Q: What does r2SCAN-D4//ωB97X-D3(BJ) give for SiHBrI2 → SiHI2 + Br (gas phase) (remark: not checked against measurements)?
A: The bond strength (BDE, 0 K) is 3.65 eV.